Computed values

Compound & Symmetry & Case & Method & Remark & Result \\
\hline
AuNb₂TaC₂S & P6̄m2 & - & r²SCAN & - & ΔH_f -0.7 eV atom⁻¹ \\
Mo₂AgCaO₈ & C2 & - & r2SCAN+U & - & ΔH_f -2.0 eV atom⁻¹ \\
InScSe₃ & Cmc2₁ & - & rev-vdW-DF2 & - & calculated E_g 0.4 eV \\
Mn4(As3O6)(OH)5 & P-1 & - & r2SCAN+U+rVV10 & - & bulk modulus B_0 36 GPa \\
La12AgCu11O36 & P-1 & - & HSE06 & - & average volume per atom 12 Å^3/atom \\
Nb₂TaRbO₈ & P2/c & - & G0W0@r2SCAN & - & one-shot GW band gap 5.68 eV \\
LiSr2SiB3O9 & P63/m & - & r²SCAN & - & crystallographic density D_x 4.27 g/cm³; decomposition energy ΔE_d (compound minus competing phases) 164 meV per atom; cohesive energy (E_coh) 6.15 eV atom⁻¹ \\
MoBi₃O₆Cl₃ & C2/m & - & r2SCAN+D4 & - & average volume per atom 17 Å^3/atom \\
AsS3 & I213 & - & r2SCAN+rVV10 & no self-trapped carrier was found & E_ST (hole) 0.00 eV \\
CuVP₂O₈ & P2₁/m & - & r²SCAN & - & average volume per atom 11 Å^3/atom \\
Ag3VO4 & C2/c & - & HSE06 & - & calculated minimum direct band gap 2.42 eV \\
Al₂WTi(112) & I4/mmm & - & r²SCAN & - & E_vac − E_F 4.6 eV \\
MgSm₂Ge₂ & Cmmm & - & r²SCAN & 4f moments left out & net spin moment 0.0 μ_B/atom \\
Y2O3 & R-3c & (01-12) surface & r²SCAN & on (01−12), nearest to O and Y & dissociative chemisorption energy of H₂ with fragments on neighbouring sites at the r²SCAN level -0.15 eV \\
Bi₄Si₃Se₁₂ & I4̄3d & - & r2SCAN+rVV10 & - & average volume per atom 28 Å^3/atom \\
HfCdCu₂S₄ & I4̄ & substitutional P impurity at the S site & r2SCAN, against HSE06's band edges & - & defect donor level below the conduction band edge 2.35 eV; dopant acceptor ionisation energy from the valence-band edge 1.10 eV; deepest defect level measured from the nearest band edge 1.10 eV \\